| Crystal | Space group | System | Method | Result |
|---|---|---|---|---|
| Ba3O2Se | I4/mmm | on the lattice of Ba3O2S | PBEsol | nearest-neighbor distance averaged over all atoms 2.701 Å; average nearest-neighbor distance at the 6-coordinate Se site 3.017 Å |
| orthorhombic NiCu2Al | Cmmm, no. 65 | +3% equibiaxial strain in (010), other strain components zero | PBE | nearest-neighbor distance averaged over all atoms 2.617 Å; min. Al–1NN distance 2.617 Å; first-shell Al bond distance (max.) 2.797 Å |
| BiTaO4 | Cmc21 | +1.5% uniaxial strain along [100], other dimensions held | PBE | nearest-neighbor distance averaged over all atoms 2.041 Å; min. O–1NN distance 1.896 Å; first-shell O bond distance (max.) 2.417 Å |
| orthorhombic In2GaP3 | Imm2, no. 44 | ε = +1.6% along [010], all other strain components zero | PBEsol | nearest-neighbor distance averaged over all atoms 2.433 Å; min. In–1NN distance 2.537 Å; first-shell In bond distance (max.) 2.562 Å |
| WSSe | - | two-dimensional (2D) nanosheet, in-plane εxx = εyy = -1.5% | PBEsol | nearest-neighbor distance averaged over all atoms 2.434 Å; thickness t measured between outermost atomic centres 3.280 Å; min. W–1NN distance 2.395 Å; first-shell W bond distance (max.) 2.512 Å |
| HgCdSTe | P-4m2 | on the lattice of HgZnSTe | PBE | nearest-neighbor distance averaged over all atoms 2.576 Å; average nearest-neighbor distance at the 4-coordinate Cd site 2.622 Å |
| WReS4 | - | sheet, +0.5% biaxial strain in its plane | PBEsol | nearest-neighbor distance averaged over all atoms 2.382 Å; thickness t measured between outermost atomic centres 3.276 Å; min. W–1NN distance 2.395 Å; first-shell W bond distance (max.) 2.442 Å |
| Nb2CN | R-3m | +2% biaxial strain in the (10-10) plane, other dimensions held | PBEsol | nearest-neighbor distance averaged over all atoms 2.202 Å; min. C–1NN distance 2.175 Å; first-shell C bond distance (max.) 2.189 Å |